Within HISS, a vacancy of N in Si2N2O (Cmc21) (net spin 0 μB at charge +1 and 1 μB at charge 0) (remark: the same atoms are lower as another defect; such values missed their lab check) is found to have a full width at half maximum of the emission band at 0 K for electron capture at charge +1 of 0.61 eV and a full width at half maximum of the emission band at 0 K for hole capture at charge 0 of 0.60 eV. Within r²SCAN ΔSCF on r²SCAN+rVV10 geometries, an N atom (in C4H12NSi; bonded to 2 C and Si; accepting an H bond from O) of the adsorbed product of the step O-H* + SiH2(NEt2)2 → O-SiH2(NEt2)* + HNEt2 on SiO2(101) (α-cristobalite, single SiOH: 4.9 nm⁻²) (θ = 0.61 nm⁻²) (remark: its lab check passed, but had no case like this; the product may have lower forms) is found to have a N 1s core-electron binding energy (CEBE) from the adsorbate-free substrate's vacuum level on a scale anchored to one measured line of 404.42 eV. a vacuum-separated ZrO2 (101) slab containing 2 cation planes and constructed from the tetragonal structure (space group P42/nmc) (indices for (a, b, c) = (3.6, 3.6, 5.2) Å, 4 H2O(ads) per 45 Å² on each side) was studied in PBEsol on r²SCAN+rVV10 geometries (remark: not checked against measurements), where its relative energy ΔE taking the bulk m-phase (P21/c) and isolated H2O at 0 K as zero equals -178.6 meV per cation and its total energy of the corresponding bulk phase relative to the bulk m-phase (P21/c) equals 78.7 meV per cation. CO2(ads) → CO(ads) + O(ads) on the W(110) surface was studied in r²SCAN+rVV10//rev-vdW-DF2 (remark: not checked against measurements), where its surface reaction energy ΔE, each adsorbate in its own cell equals -1.70 eV. Within r²SCAN+rVV10, the ligand transfer F* + AlCl3 → Cl* + AlFCl2, which hands Cl to a top Ga atom (originally bonded to 3 F and 2 O) on surface-fluorinated β-Ga2O3(010), 11.6 F nm⁻² (cell area 1.37 nm²) (remark: the surface is metastable, as it has a lower form) is found to have a d_Cl-Ga (new bond, product) of 2.35 Å. the aqueous cleavage of the Si-Si bond of Si(GeH3)2(OH)-SiH3 (a cluster model of SiGe) by HF2⁻ (3 further explicit waters, etchant at 1 mol/L, associative path) was studied in ωB97M-V/C-PCM//B3LYP-D4 (remark: this method missed its lab check; the change with temperature is unreliable), where its log10 of the Eyring rate constant per bond (s⁻¹) at 80 °C and 1 M etchant equals 0.2. H2O adsorbed on a bare amorphous Al2O3 slab (coverage 0.90 per nm², reacted: split into OH (on Al) and H (on O), 1 O-H bond opened) was studied in RPBE-D3//r²SCAN+rVV10 (remark: not checked against measurements; one small patch, and a learned potential made the glass; other products may be lower), where its reactive chemisorption energy, gas-phase reference (negative = exothermic) equals -1.83 eV. the reaction TaH3(Cp)* → TaH2(Cp)* + H* on N-terminated ε-TaN(10-11) was studied in optB88-vdW//rev-vdW-DF2 (remark: this method puts whole depositions too far uphill), where its surface reaction energy ΔE, each adsorbate in its own cell equals -0.51 eV.